* tetragonal Zn₃SeTe₂ in I4̄m2, tetragonal, point defect As_{Te}, 1 out of 10: r2SCAN+D4 calculated max. energy gap near E_F 1.608 eV, calculated energy separation between the highest filled and lowest empty states 0.000 eV
* spinel silicon nitride: HSE06 calculated max. energy gap near E_F 4.766 eV, calculated energy separation between the highest filled and lowest empty states 4.766 eV [measured: band gap 4.8 eV (c (cubic))]
* rhombohedral Na₂ClBr in R3̄m, rhombohedral: HSE06@PBE calculated max. energy gap near E_F 5.279 eV, calculated energy separation between the highest filled and lowest empty states 5.279 eV
* W₂MoS₆, neutral point defect S_{Mo} in a sheet, 36-site supercell: GFN1-xTB (tight binding) (remark: doubtful) calculated max. energy gap near E_F 0.663 eV